First-principles data

We ran r2SCAN meta-GGA on Fe4Al3 (I4/mmm) and found that its nearest neighbours (Fe–Fe) is 2.49 Å and its nearest neighbours (Fe–Al) is 2.52 Å.
When O6WY2 (P2_12_12_1, #19) is calculated with r2SCAN meta-GGA, the nearest neighbours (W–O) is 1.83 Å and the nearest neighbours (Y–O) is 2.21 Å.
When BBiTi3 (Cmcm, #63) is calculated with r2SCAN meta-GGA, the nearest neighbours (Ti–B) is 2.21 Å and the nearest neighbours (Ti–Bi) is 2.89 Å.
When Y3Ir2Zn9 (Immm) is calculated with r2SCAN meta-GGA, the nearest neighbours (Zn–Zn) is 2.50 Å, the nearest neighbours (Ir–Zn) is 2.59 Å, the nearest neighbours (Y–Zn) is 2.96 Å and the nearest neighbours (Y–Ir) is 2.98 Å.